DFT results

bare tungsten(110), inhibitor layer of trichloro(propyl)silane (bound by Si(nPr)Cl3 → SiC3H7* + 3 Cl*), lateral cell area 1.48 nm², 0.7 molecules per square nanometre by r2SCAN+rVV10 -> mean d(Si-W) of the bonds to the surface 2.63 Å, mean charge of a molecule's largest adsorbed fragment from Bader analysis -0.25 e, dipole moment change per cell with respect to the uninhibited surface (positive end outward = positive) 0.46 e Å